| compound | symmetry | system | functional | remark | Si-29 contact hyperfine constant [MHz] | ²⁹Si anisotropic hyperfine parameter b (with A∥ = a + 2b) [MHz] |
|---|---|---|---|---|---|---|
| 3C-silicon carbide | - | Ga_Si center, 3C polytype, charge 0, spin 1/2, about C3v symmetry, nucleus: Si with 4 C at 1.88 to 1.89 Å, 3.47 Å from the atom with the most spin, mean of 3 alike | DD-PBE0 on HSE06 geometries | the isotropic part lacks core polarization | 5.81 | -0.16 |
| beta-silicon nitride | - | Si_N–Al_Si pair, charge +1, spin 1/2, on the N site with 3 Si at a mean 1.73 Å, about C1 symmetry, nucleus: Si with 1 N at 1.92 Å, 2 Si at 2.21 Å and 1 Al at 2.49 Å, part of the defect and with the most spin | r2SCAN on HSE06 geometries | this charge is never the stable one; the isotropic part lacks core polarization | -288 | -72.4 |
| diamond cubic silicon | Fd-3m, #227 | Zn_Si–Se_Si pair, charge +1, spin 1/2, about Cs symmetry, nucleus: Si with 4 Si at 2.35 to 2.36 Å, 3.8 Å from the atom with the most spin, mean of 2 alike, the higher in isotropic coupling's size of 2 such | DD-PBE0 on HSE06 geometries | probably depends on the cell's size; the isotropic part lacks core polarization | -4.61 | -2.80 |
| ZrSiO4 | I41/amd | La on Zr's site next to La on Zr's site, charge -1, spin 1/2, about Cs symmetry, nucleus: Si with 4 O at 1.60 to 1.62 Å, 1.62 Å from the atom with the most spin | r2SCAN on HSE06 geometries | the isotropic part lacks core polarization | 19.0 | -0.31 |
| α-quartz SiO2 | P3221 | Mg on Si's site next to interstitial Li, charge 0, spin 1/2, about C1 symmetry, nucleus: Si with 4 O at 1.60 to 1.63 Å, 3.32 Å from the atom with the most spin | DD-PBE0 on HSE06 geometries | the isotropic part lacks core polarization | 0.98 | -0.43 |
| hafnium orthosilicate | I4_1/amd, #141 | Sc_Hf center, charge +1, spin 1, about C1 symmetry, nucleus: Si with 4 O at 1.60 to 1.71 Å, 1.71 Å from the atom with the most spin | PBEsol on HSE06 geometries | a lower, rearranged state exists; the isotropic part lacks core polarization | 8.95 | 0.23 |
| zincblende Si0.5Ge0.5 | - | Co_Si center, an ordered alloy, charge -1, spin 1, about Cs symmetry, nucleus: Si with 4 Ge at 2.41 to 2.42 Å, 3.85 Å from the atom with the most spin, mean of 2 alike | DD-PBE0 on HSE06 geometries | the isotropic part lacks core polarization | 2.04 | 0.88 |
| BN | F-43m | Si on B's site, charge 0, spin 1/2, about C3v symmetry, nucleus: Si with 4 N at 1.68 to 1.69 Å, part of the defect and with the most spin | PBEsol on HSE06 geometries | this charge is never the stable one; the cell is far too small for this state; the isotropic part lacks core polarization | -6.82 | -4.17 |
| θ-aluminum oxide | - | Si_Al–N_O pair, charge +1, spin 1/2, on the Al site with 4 O at a mean 1.77 Å and the O site with 3 Al at a mean 1.79 Å, about C1 symmetry, nucleus: Si with 3 O at 1.64 to 1.67 Å and 1 N at 1.72 Å, part of the defect, 1.72 Å from the atom with the most spin | PBEsol on HSE06 geometries | the isotropic part lacks core polarization | 31.1 | 0.70 |
| hafnia | Pca2_1, #29 | V_O–Si_Hf pair, charge +1, spin 1/2, on the O site with 4 Hf at a mean 2.18 Å, about C1 symmetry, nucleus: Si with 5 O at 1.74 to 1.86 Å, part of the defect, 3.77 Å from the atom with the most spin | r2SCAN on HSE06 geometries | the electron may be partly the host's own; the isotropic part lacks core polarization | -7.09 | -0.39 |